| formula | theory | energy change from the start [eV] |
|---|---|---|
| Si: the Si(001) surface with 2 C and 1 O added, structure 62cd98 | DFT-r2SCAN | -1.44 |